{"compound": "RuS2", "space_group": "P42/mnm", "method": "PBEsol", "resistivity times mean free path, ρλ (along c) [10⁻¹⁶ Ω m²]": 30.43}
{"compound": "NiPtFe", "space_group": "P3m1", "system": "lattice fixed to that of FeCoNi", "method": "PBEsol", "resistivity times mean free path, ρλ (along c) [10⁻¹⁶ Ω m²]": 9.701}
{"compound": "Hf2ZrC2N", "space_group": "P-3m1", "system": "on the lattice of Hf2TaC2N", "method": "PBEsol", "resistivity times mean free path, ρλ (along c) [10⁻¹⁶ Ω m²]": 22.16}
{"compound": "MoZrSe4", "space_group": "P-6m2", "system": "lattice fixed to that of ZrMoS4", "method": "rev-vdW-DF2", "resistivity times mean free path, ρλ (along c) [10⁻¹⁶ Ω m²]": 347.5}